Formula; Symmetry; Case; Method; Remark; Result
S4V3; P6_3/m, hexagonal; evaluated at temperature T = 300 K; DFT-r2SCAN; -; "lattice thermal conductivity along the a axis 3.7 W/(m·K); lattice contribution to the b-axis thermal conductivity 3.7 W/(m·K); phonon thermal conductivity parallel to c 8.8 W/(m·K)"
Al5As2PSe3; Pmm2, orthorhombic; -; DFT-r2SCAN; without LO-TO splitting; top zone-centre optical mode 445 1/cm
NaNb3O8; Ibam; -; DFT-r2SCAN; -; low-frequency dielectric constant 44.1
Ba3Ge4O14Sc2; C2, monoclinic; -; DFT-r2SCAN; signs depend on the cell's orientation; "electro-optic coefficient r63 -1.83 pm/V; electro-optic coefficient r52 -1.75 pm/V; electro-optic coefficient r22 -1.54 pm/V; electro-optic coefficient r12 1.12 pm/V; electro-optic coefficient r43 0.95 pm/V; electro-optic coefficient r32 0.50 pm/V"
BiSbTe3; P2/m, monoclinic; -; r2SCAN and r2SCAN+rVV10; -; low-frequency dielectric constant 107.0
O11Pb9Ti; P4, tetragonal; -; r2SCAN and r2SCAN+rVV10; signs depend on the cell's orientation; "Pockels tensor component r33 (electronic part) -0.37 pm/V; Pockels tensor component r51 (electronic part) -0.19 pm/V; Pockels tensor component r13 (electronic part) -0.16 pm/V; Pockels tensor component r41 (electronic part) 0.00 pm/V"
Fe6Si2B; P-62m; -; DFT-r2SCAN; -; "magnetic moment on the silicon atom -0.10 μ_B; magnetic moment on the boron atom -0.18 μ_B"
F6SiV; R-3, rhombohedral; -; r2SCAN+U; -; "d_NN(Si–F) 1.69 Å; d_NN(V–F) 2.09 Å"
Ag2BaS4Ti; I222, orthorhombic; electron carriers; HSE06 with spin–orbit coupling; -; "S at carrier concentration 1e+18 cm⁻³ and T = 300 K -539 uV/K; S at carrier concentration 1e+19 cm⁻³ and T = 300 K -343 uV/K; S at carrier concentration 1e+20 cm⁻³ and T = 300 K -165 uV/K; S at carrier concentration 1e+21 cm⁻³ and T = 300 K -61 uV/K"
NiO6SnTe; P-31c, trigonal; evaluated at temperature T = 300 K; r2SCAN+U; -; "κ_L along a in a single 100 nm grain 11 W/(m·K); κ_L along b in a single 100 nm grain 11 W/(m·K); κ_L ∥ c (within one 100 nm grain) 12 W/(m·K)"
PtSnY; P-62m, hexagonal; -; PBEsol with spin–orbit coupling; -; phonon energy at which the cumulative resistivity at 77 K reaches 50% of its total 9.5 meV
CaCrO7P2; P-1, triclinic; -; r2SCAN+U and HSE06; -; "electronic part of the relative permittivity (ε_el) 2.83; ionic dielectric constant 4.76; real part of the refractive index 1.68; birefringence Δn 0.030; sub-gap reflectivity R 0.065; electronic contribution to the polarizability 11.9 Å³ per formula unit"
GdO5Ti2; Pbam, orthorhombic; -; r2SCAN+U; -; "average on-site force constant of Gd 168 N/m; average on-site force constant of Ti 371 N/m; average on-site force constant of O 197 N/m"
F3Ge; Fm-3m, cubic; electron carriers; r2SCAN with spin–orbit coupling; -; "(PF/τ)_max (300 K) 12 ×10¹⁰ W/(m K² s); (PF/τ)_max (600 K) 33 ×10¹⁰ W/(m K² s); (PF/τ)_max (900 K) 57 ×10¹⁰ W/(m K² s)"
GdCuS2; P21/c; -; r2SCAN and HSE06; -; "electronic part of the relative permittivity (ε_el) 7.57; ionic dielectric constant 9.89; real part of the refractive index 2.75; birefringence Δn 0.091; sub-gap reflectivity R 0.218; electronic contribution to the polarizability 12.4 Å³ per formula unit"
AlAu4; P2_13, cubic; -; DFT-r2SCAN; -; "superconducting energy gap 0.22 meV; superconducting gap spread 13 %; London penetration depth λ_L 68 nm; superconducting coherence length 300 nm; electronic specific heat coefficient γ including electron-phonon enhancement 6.5 mJ/(K² mol of formula units); spin-summed Fermi-level DOS 0.34 per eV per atom"
Ba3MgO9TiW; P6_3mc, hexagonal; -; DFT-r2SCAN; -; "refractive index for light polarized perpendicular to the c axis 2.030; index of refraction for c-polarized light 2.044"
O7Si2SrZr; C2, monoclinic; -; DFT-r2SCAN; signs depend on the cell's orientation; "e14 component of the piezoelectric stress tensor 0.47 C/m²; e16 component of the piezoelectric stress tensor 0.55 C/m²; e21 component of the piezoelectric stress tensor -0.01 C/m²; e22 component of the piezoelectric stress tensor -0.18 C/m²; e23 component of the piezoelectric stress tensor -0.29 C/m²; e25 component of the piezoelectric stress tensor 0.02 C/m²"
AsBaMgPSr; Cmc2_1, orthorhombic; -; HSE06 with spin–orbit coupling; -; σ/τ (undoped, 900 K) 0.00037 ×10¹⁸ per Ω m s
Ba2BiPZn; P2_1/m, monoclinic; -; r2SCAN+rVV10 and r2SCAN; -; "position of the strongest infrared absorption band 340 1/cm; integrated IR intensity (strongest peak) 635 km/mol; total integrated IR intensity 1925 km/mol; wavenumber of the highest-lying longitudinal polar phonon 368 1/cm"
MoN2; P-6m2, hexagonal; p-type carriers; r2SCAN with spin–orbit coupling; The undoped crystal's own electrons and holes change the coefficient by 10 μV/K or more up to 10¹⁸ per cm³ at 900 K, and the second set's often at heavier doping and lower temperature too. Those values hang on the gap, and on giving electrons and holes the same relaxation time. r2SCAN usually makes a gap too narrow. HSE06 gives these bands a gap of 1.17 eV; "S at carrier concentration 1e+18 cm⁻³ and T = 900 K 542 uV/K; S at carrier concentration 1e+19 cm⁻³ and T = 900 K 392 uV/K; S at carrier concentration 1e+20 cm⁻³ and T = 900 K 216 uV/K; S at carrier concentration 1e+21 cm⁻³ and T = 900 K 101 uV/K"
orthorhombic Ga2Se3; -; -; r2SCAN+rVV10; -; specific isochoric heat capacity c_v at T = 298 K 0.312 J/(g K)
double perovskite O6Sr2WZn; P2_1/c, monoclinic; p-type carriers; r2SCAN with spin–orbit coupling; -; "S at carrier concentration 1e+18 cm⁻³ and T = 600 K 778 uV/K; S at carrier concentration 1e+19 cm⁻³ and T = 600 K 580 uV/K; S at carrier concentration 1e+20 cm⁻³ and T = 600 K 383 uV/K; S at carrier concentration 1e+21 cm⁻³ and T = 600 K 194 uV/K"
Ca3O12SrTi4; Pm, monoclinic; electron carriers; HSE06 with spin–orbit coupling; -; "(PF/τ)_max (300 K) 21 ×10¹⁰ W/(m K² s); (PF/τ)_max (600 K) 58 ×10¹⁰ W/(m K² s); (PF/τ)_max (900 K) 93 ×10¹⁰ W/(m K² s)"
O7Rb2U2; P2_1/c, monoclinic; -; r2SCAN with spin–orbit coupling; -; intrinsic Seebeck coefficient at 900 K with DOS scattering -370 uV/K
InMnS7Y3; P6_3, hexagonal; -; DFT-r2SCAN; -; "Y RMS displacement per axis at 0 K 0.043 Å; Mn RMS displacement per axis at 0 K 0.050 Å; In RMS displacement per axis at 0 K 0.040 Å; S RMS displacement per axis at 0 K 0.052 Å"
BaCa2P2; P-3m1, trigonal; electron carriers; HSE06 with spin–orbit coupling; -; "S at carrier concentration 1e+18 cm⁻³ and T = 300 K -528 uV/K; S at carrier concentration 1e+19 cm⁻³ and T = 300 K -332 uV/K; S at carrier concentration 1e+20 cm⁻³ and T = 300 K -150 uV/K; S at carrier concentration 1e+21 cm⁻³ and T = 300 K -40 uV/K"
Sr4SnS5; I4; -; DFT-HSE06; -; "electronic part of the relative permittivity (ε_el) 5.27; real part of the refractive index 2.30; birefringence Δn 0.067; sub-gap reflectivity R 0.155; electronic contribution to the polarizability 37.8 Å³ per formula unit"
Al16Co7Zr6; Fm-3m, cubic; -; DFT-r2SCAN; -; "Zr RMS displacement per axis at 0 K 0.036 Å; Co RMS displacement per axis at 0 K 0.040 Å; Al RMS displacement per axis at 0 K 0.048 Å"
InLaPt; P-62m, hexagonal; -; DFT-r2SCAN; -; "relative increase in electrical resistivity with temperature at 300 K 0.34 % per K; resistivity ρ at T = 77 K 14 micro-ohm cm; 8 nm wire resistivity at 300 K along the best of three axes 58 micro-ohm cm; current-weighted electron mean free path at 300 K 3.4 nm; Drude scattering time τ at 300 K 6.8 fs; κ_el at 300 K from the Wiedemann–Franz relation 11 W/(m·K)"
CuAlTeSe; Cc; -; r2SCAN with spin–orbit coupling; -; intrinsic S at 900 K -587 uV/K
Be12V; I4/mmm, tetragonal; -; DFT-r2SCAN; -; "vibrational free energy at 50 K 95 meV atom⁻¹; vibrational free energy at 100 K 94 meV atom⁻¹; vibrational free energy at 200 K 92 meV atom⁻¹; vibrational free energy at 298 K 84 meV atom⁻¹; vibrational free energy at 600 K 31 meV atom⁻¹; vibrational free energy at 1000 K -91 meV atom⁻¹"